* the aqueous equilibrium [Al(H2O)6]³⁺ + C2H4NO2⁻ ⇌ [Al(C2H4NO2)(H2O)4]²⁺ + 2 H2O, ligand, in any protonation state: glycinate: ωB97M-V/SMD//B3LYP-D4 with 12 explicit outer waters (remark: this method missed its lab check; the method's mean absolute error on like measurements is 2.5 log units) log10 of the complex formation constant at 25 °C 8.1, standard Gibbs energy of reaction (ΔrG°) at 25 °C -46.2 kJ/mol